{"compound": "a-HfO2 with OH coverage of 6.7 nm⁻²", "system": "surface Hf atom (bonded to 6 O and H; 3.8 Å below the adsorbate-free surface's top heavy atom; one of 2 alike) beside intact adsorbed BH3, coverage 0.84 per nm²", "method": "r2SCAN+rVV10", "remark": "one small patch, and a learned potential made the glass", "shortest Hf-O bond distance [Å]": 1.99, "Hf-O bond length (max) [Å]": 2.19, "d(Hf–H) [Å]": 2.23}